DFT results

ordered Ba0.8Sr0.2O [I4/m]; r2SCAN; C16 2.9 GPa